Crystal  Symmetry  Case  Functional  Calculated band gap [eV]  measured
tetragonal Ga8CoLa2  No. 123  constrained to the Lu2CoGa8 lattice  r2SCAN meta-GGA  0.00  -
orthorhombic MnB  No. 63  +1.6% biaxial strain in (010), no Poisson relaxation  r2SCAN meta-GGA  0.00  unstrained MnB (Pnma): band gap 0 eV (a metal, no gap)
rock-salt CoN  -  -  rMS-RPBEl  0.00  -
rhombohedral SiGe7P16  No. 148  -  DFT (PBEsol)  0.00  -